First-principles data

Formula, Case, Method, Remark, Vibrational frequency in the harmonic approximation [1/cm], Anharmonic frequency (Morse estimate) [1/cm], Harmonic band position after H → D exchange [1/cm]
α-cristobalite SiO2(101) with 4.9 single silanols per nm², "band of the antisymmetric C-H stretch of CH3 bonded to two Al (the higher in wavenumber of 2 such; one mode per cell) at the reacting site after the step O-SiMe3* + Al2Me6 → O-Al2Me5* + SiMe4 (earlier: SiMe3(NMe2) binds at O-H and loses NMe2 as HNMe2), 1.6 nm² cell", r2SCAN+rVV10, such values missed their lab check in r2SCAN+rVV10; the product may have lower forms, 3136, 3010, 2327